Computed values

compound & space group & functional & K$_0$ [GPa] \\
\hline
tetragonal AlRh$_2$Fe$_7$ & P4/mmm & r2SCAN & 193 \\
orthorhombic Ga$_3$AsS$_3$ & P222$_1$ & r²SCAN+rVV10 & 54 \\